r²SCAN run on Zr2PdGa3 in Cm finished: formation energy per atom = -0.72 eV atom⁻¹